Simulation summary

* Nb₂W₃Mo₂ (space group R3̄m), neutral point defect V_{W} (next to 6 Mo and 2 W), 28-site supercell, all Δμ = 0 relative to the elemental phases: SCAN+rVV10 (remark: doubtful: it includes the strain energy of another functional's geometry) formation energy 5.06 eV
* Hf₂PtPdGe₂ (space group Cm): HSEsol calculated band gap 1.16 eV
* CdZn4O5 (space group I-4), (100) surface, 14.7 Å film: HSE surface energy 1.48 J/m²
* RbLiSe (space group P4/nmm), (100) surface plane, slab thickness = 20.5 Å: vdW-DF-C09 (remark: doubtful: it includes the strain energy of another functional's geometry) surface energy 0.53 J/m²
* In₂Te₅ (space group C2/m), nanosheet, 4-layer-thick film: mTASK electron affinity 3.61 eV
* pyrite-type MgO₂, point defect Cd_{Mg}, 1 of 16 replaced: GGA-PBEsol substitution energy 3.88 eV
* Nb₂VMo (space group Fm3̄m), (110) surface plane, slab thickness = 6.7 Å: HSE work function 4.77 eV
* Y3NiGa3Sn2 (space group P-62m), (10-10) surface, 18.7 Å film: r²SCAN calculated band gap 0.00 eV
* Hf₂Pd₂Au (space group Cmcm): PET-MAD-S 1.6 (machine-learned potential) (remark: doubtful) volume 17.9 Å³ per atom
* TiPdZn2 (space group F-43m): GGA-PBEsol volume 14.2 Å³ per atom
* Ta2NbAsP2, (010) film, about 15 Å thick ({10-10} on the underlying hexagonal axes), with W for the outermost Ta: BEEF-vdW density of states within about 0.2 eV of the Fermi level 0.538 states/eV per atom
* K2SnBr4 (space group C2/m): PET-OMat-S (machine-learned potential) volume 37.2 Å³ per atom
* RaWF₆ (space group R3̄m), (112̄0) surface plane, slab thickness = 3.8 Å: HSE (remark: doubtful: it includes the strain energy of another functional's geometry) surface energy 0.23 J/m²
* IrCo₂AgAl₄ (space group R3̄m), (112̄0) surface plane, slab thickness = 8.4 Å: HSE density of states within about 0.2 eV of the Fermi level 0.324 states/eV per atom
* FeCo₂Ni₂ (space group I4mm), (110) surface plane, slab thickness = 7.0 Å: r²SCAN magnetic moment 1.64 μB per atom
* ScRh₂Pt (space group P4/mmm), point defect Hf_{Sc}, 1 of 8 replaced: HSE (remark: doubtful: it includes the strain energy of another functional's geometry) substitution energy -0.50 eV